DFT results

compound & system & theory & remark & result \\
\hline
(100) face of TiC with no adsorbed species & recoil ejection of C from the surface, kick along the outward normal to the C atom, which has 5 C-Ti bonds to the surface and is outermost, 0.75 nm² cell at 0 K & r2SCAN molecular dynamics & not checked against measurements & residual outward E$_k$ of escaped C (est., E$_{recoil}$ = 9.722 eV) 0.36 eV; residual outward E$_k$ of escaped C (est., E$_{recoil}$ = 12.91 eV) 3.62 eV \\
(100) face of TaC with no adsorbed species & recoil ejection of C from the surface, kick along the outward normal to the C atom, which has 5 C-Ta bonds to the surface and is outermost, 0.79 nm² cell at 0 K & r2SCAN molecular dynamics & not checked against measurements & residual outward E$_k$ of escaped C (est., E$_{recoil}$ = 9.255 eV) 0.31 eV; residual outward E$_k$ of escaped C (est., E$_{recoil}$ = 12.66 eV) 3.72 eV \\
bare 4H-SiC(11-20) & recoil ejection of C from the surface, kick along the outward normal to the C atom, which has 3 C-Si bonds to the surface and is outermost, 1.07 nm² cell at 0 K & r2SCAN molecular dynamics & not checked against measurements & residual outward E$_k$ of escaped C (est., E$_{recoil}$ = 10.97 eV) 0.28 eV; residual outward E$_k$ of escaped C (est., E$_{recoil}$ = 13.18 eV) 2.94 eV \\